{"compound": "interstitial F near the interface of amorphous Al2O3 on amorphous InGaZn4O7", "system": "5.3 Å into the amorphous Al2O3 from interface 1, bonded to 2 Al at charge +1, bonded to 1 Al at charge -1", "method": "HISS", "remark": "one site in one model; a metastable level in HSE06; includes a wider rearrangement of the stack; its depth differs with its charge; the same calculation in HSE06 missed its lab check", "transition level above valence band of amorphous InGaZn4O7 (0/-1) [eV]": 1.44}
{"compound": "H_i defect in amorphous In-Si oxide, cation ratio In:Si = 14:1", "system": "per-site values, averaged", "method": "DFT-r2SCAN", "remark": "a learned potential made the glass; not checked against measurements; some of its traps are shallow in r2SCAN, and may ionise in a larger cell", "energy as a hydroxyl beside two trapped electrons less that as a hydride (charge -1) [eV]": -0.38}
{"compound": "bare tetragonal SrTiO3(001), TiO2-ended", "system": "ordered monolayer of the phosphonic acid C12H27O3P (R-PO(OH)2 → RPO3H* + H*, R = dodecyl, H* on a surface anion), 3.3 molecules per nm², 1 per cell", "method": "BEEF-vdW on rev-vdW-DF2 geometries", "remark": "this kind of calculation missed its lab check; such changes were mostly too negative", "change in work function on coating (the step in the vacuum level, with no band bending) [eV]": -0.84}
{"compound": "hydroxylated monoclinic ZrO2(001), with 7.5 bridging OH per nm²", "system": "Si atom (in C3H9Si; bonded to 3 C, and to O of the surface) of reacted SiMe3Cl (split into C3H9Si (on O) and Cl (on Zr)), coverage 0.93 per nm²", "method": "r²SCAN ΔSCF on r²SCAN+rVV10 geometries", "remark": "its lab check passed, but had no case like this; other products may be lower", "core-level Si 2p3/2 binding energy (from the vacuum level of the adsorbate-free surface, calibrated to one measured line) [eV]": 105.74}
{"compound": "originally adsorbate-free β-Si₃N₄(10-10) with 2.3 × 10¹⁴ N atoms/cm² each replaced by 3 Cl", "system": "1.32 nm² supercell", "method": "r²SCAN+rVV10", "remark": "a rebuilt layer, which a real surface needn't reach", "shift of the vacuum level from the unmodified surface (against the potential deep in the slab) [eV]": 0.16}
{"compound": "amorphous gallium-zinc oxide (2:1 Ga:Zn)", "system": "Zn atom (bonded to 4 O; 2.47 Å from the defect) at interstitial H (charge +1; as a hydroxyl; nearest metals Ga at 2.4 Å, Ga at 2.5 Å, Zn at 2.5 Å, Ga at 2.6 Å and Ga at 3.4 Å)", "method": "DFT-r2SCAN", "remark": "not checked against measurements; a learned potential made the glass; includes a lasting rearrangement of the glass; without the cell's charged background, about 0.2 eV higher per unit of positive charge; with the core hole its sign may differ", "initial-state Zn 1s binding-energy shift (relative to its element's mean in the defect-free film) [eV]": 0.07, "initial-state Zn 1s binding-energy shift (relative to the same atom without the defect) [eV]": -0.08}
{"compound": "a bilayer of WSSe (Se-W-S from the bottom) on WSSe (S-W-Se from the bottom) sliding from AbA BcB to AbA CaC stacking", "system": "under a vertical pressure of 4 GPa, sites lettered from the bottom, anions in capitals", "method": "optB86b-vdW", "remark": "not checked against measurements; sensitive to the choice of valence shells", "energy of a shear domain wall (Frenkel-Kontorova model) [eV/nm]": 1.485, "energy of a tensile domain wall (Frenkel-Kontorova model) [eV/nm]": 2.338, "width of a tensile domain wall (Frenkel-Kontorova model) [nm]": 4.27}
{"compound": "gaseous SnH3(tBu)", "system": "name: (tert-butyl)trihydridotin", "method": "binary-encounter-Bethe (BEB) theory on G0W0 levels//ωB97X-D3(BJ)", "remark": "this method missed its lab check", "peak total electron-impact ionization cross section [Å²]": 17.2}